| formula | space group | method | E_form [eV atom⁻¹] |
|---|---|---|---|
| TaVO5 | P21/m | r2SCAN+rVV10 | -2.78 |